r2SCAN meta-GGA gives ordered Cs$_{0.75}$Rb$_{0.25}$Sc$_{3}$Hf$_{2}$N$_{6}$ (P$\bar{3}$m1) a magnetic moment of 0.00 μB per atom.
r2SCAN meta-GGA gives KAg$_{3}$Zn$_{2}$Cl$_{8}$ (Pmn2$_{1}$) a magnetic moment of 0.00 μB per atom.
r2SCAN meta-GGA gives La$_{10}$Ir$_{23}$ (P$\bar{3}$m1) a magnetic moment of 0.00 μB per atom.
r2SCAN meta-GGA gives Y$_{6}$Mg$_{6}$N$_{4}$Se$_{7}$Br$_{2}$F$_{2}$ (C2/m) a magnetic moment of 0.00 μB per atom.
r2SCAN meta-GGA predicts that ZnHfO$_{3}$ (R$\bar{3}$) has a magnetic moment of 0.00 μB per atom.
r2SCAN meta-GGA predicts that TlAgCd$_{2}$Se$_{4}$ (I$\bar{4}$) has a magnetic moment of 0.00 μB per atom.
r2SCAN meta-GGA predicts that Ag$_{2}$CdSiS$_{4}$ (I$\bar{4}$2m) has a magnetic moment of 0.00 μB per atom.
r2SCAN meta-GGA predicts that BaAl2ZrO6 (C2/c) has a magnetic moment of 0.00 μB per atom.
r2SCAN meta-GGA predicts that YNiIn$_{2}$ (Cmcm) has a magnetic moment of 0.00 μB per atom.
r2SCAN meta-GGA predicts that Li5Ag4CuSc6In4O20 (C2/m) has a magnetic moment of 0.00 μB per atom.
r2SCAN meta-GGA gives Th$_{5}$N$_{6}$ (C2/m) a magnetic moment of 0.00 μB per atom.
r2SCAN meta-GGA predicts that ordered Mg$_{0.5}$Zn$_{0.5}$Al$_{2}$As$_{2}$Te (Pmc2$_{1}$) has a magnetic moment of 0.00 μB per atom.
r2SCAN meta-GGA predicts that GaAsO$_{4}$ (gallium arsenate) (I$\bar{4}$) has a magnetic moment of 0.00 μB per atom.
r2SCAN meta-GGA gives LiAlSi$_{2}$As$_{4}$ (I$\bar{4}$) a magnetic moment of 0.00 μB per atom.
r2SCAN meta-GGA gives KCa$_{6}$O$_{6}$(O$_{2}$) (P2$_{1}$/m) (remark: the magnetic order is undecided) a magnetic moment of 0.07 μB per atom.
r2SCAN meta-GGA predicts that Ta$_{3}$Ru$_{5}$B$_{2}$ (P4/mbm) has a magnetic moment of 0.00 μB per atom.